Computed values

r²SCAN run on Ba2ZnSb2 (Ibam) finished: magnetization M = 0.00 μB/atom